First-principles data

We ran AM05 on a neutral vacant Hf site (Vac_Hf) in HfScN2 (#166) (28-atom cell) and found that its average DOS within approximately ±0.4 eV of the Fermi level is 0.160 states/eV per atom.
We ran HSE06 on a (100)-oriented Ag2Te2Se surface (#12) (6.9 Å film) and found that its average DOS within approximately ±0.2 eV of the Fermi level is 0.503 states/eV per atom.
When Hf incorporated on the Sc sublattice (Hf_Sc) (11-fold site) in RuSc6P2 (#157) (1 in 18) is calculated with LDA (remark: doubtful: it includes the strain energy of another functional's geometry), the ΔE_sub is 0.34 eV.
We ran PBEsol on the (0001) surface of Mg3BN3 (P63/m) (11.2 Å film) and found that its IP is 4.88 eV.
When MoTaSi (#189) is calculated with PBEsol, the volume per atom is 15.0 A^3/atom.
We ran PBEsol on AgAu2Pd9 (#123) and found that its average DOS within approximately ±0.4 eV of the Fermi level is 1.237 states/eV per atom.
When Ga2AlMnCo4 (#123) is calculated with PBEsol+DMFT, the largest paramagnetic-state d-shell local moment at long times is 3.377 μB and the maximum short-time (τ = 0) d-shell moment is 3.570 μB.
We ran vdW-DF3-opt2 on a sheet of Hf2TiSe2Te4 (C2/m) (2 layers) and found that its electron work function is 5.11 eV.
We ran mBEEF on Hf incorporated on the Ta sublattice (Hf_Ta) (next to 5 Ru and 3 Ta) in RuTa2 (#164) (1 in 24) (remark: doubtful: it includes the strain energy of another functional's geometry) and found that its ΔE_sub is -0.28 eV.
We ran PBEsol on an isolated sheet of ZrHfS2Se2 and found that its IP is 5.81 eV.
When a (11-20)-oriented SnSc2N surface (#194) (8.2 Å film) is calculated with PBEsol, the average DOS within approximately ±0.2 eV of the Fermi level is 0.629 states/eV per atom.
When a neutral V vacancy in a sheet of VSe2 (36-atom cell) is calculated with r2SCAN (remark: doubtful), the electron work function is 4.85 eV.
When NbMo5Pt2 (P-4m2) is calculated with GAM (remark: doubtful: it includes the strain energy of another functional's geometry), the energy relative to the composition-weighted average of Mo3Pt and Nb3Pt in their Pm-3n forms is 2.949 meV atom⁻¹.
We ran LDA on the neutral Ar interstitial (Ar_i) in AuLaOS (#67) (32-atom cell, from the pure elements) (remark: doubtful: it includes the strain energy of another functional's geometry) and found that its ΔE_f is 2.90 eV.
We ran r2SCAN on Zn3Hg2Te5 (#8) and found that its unit cell dimension a is 7.701 Å, its cell length b is 4.446 Å and its cell parameter along the c axis is 18.42 Å.
When a neutral Ti-on-Au antisite (Ti_Au) in AuPtTi (#107) (27-atom cell, from the pure elements) is calculated with vdW-DF-cx (remark: doubtful: it includes the strain energy of another functional's geometry), the ΔE_f is 0.97 eV.
We ran r2SCAN+D3(BJ) on Y2CBr2 (R-3m) (remark: doubtful) and found that its harmonic mean of the directional hole effective masses is 0.978 m₀.
We ran MACE-MPA-0 (machine-learned potential) on TaNbP4 (P-1) and found that its isotropic shear modulus μ (Hill approximation) is 76.74 GPa, its Young's modulus (Voigt–Reuss–Hill average) is 198.1 GPa, its maximum zone-centre vibrational frequency of the computational cell is 366.2 1/cm, its energy relative to the composition-weighted average of NbP2 and TaP2 in their C2/m forms is -7.425 meV atom⁻¹, its Poisson's ratio (Hill) is 0.291 and its polycrystalline longitudinal elastic wave velocity v_l is 6.136 km/s.
We ran HSE06 on a (001)-oriented Pt2Co5 surface (#12) (11.4 Å film) (remark: doubtful: it includes the strain energy of another functional's geometry) and found that its surface energy per unit area is 1.54 J/m2.
When a (110)-oriented CuNiV2 surface (#123) (8.8 Å film) is calculated with HSE06, the average DOS within approximately ±0.2 eV of the Fermi level is 0.545 states/eV per atom.
When a (001)-oriented AlIn2 surface (#15) (11.1 Å film) is calculated with HSE06, the electron work function is 3.95 eV.
When a neutral vacant Ir site (Vac_Ir) in CoIr (#141) (36-atom cell) is calculated with BEEF-vdW (remark: doubtful), the net magnetic moment of the simulation cell (spin only) is 20.1 μB.
When a (0001) film of Au3Cu (about 12 Å thick ({0001} on the underlying hexagonal axes), with Zn for the outermost Au) is calculated with HSE06, the computed energy gap is 0.00 eV.
When Sn incorporated on the P sublattice (Sn_P) in Cu3PSe4 (#31) (1 in 4) is calculated with r2SCAN+rVV10, the ΔE_sub is -0.83 eV.